## Mg2Si2P3Sb (C2)
DFT-PBEsol results
remark: doubtful
static relative permittivity: 12.9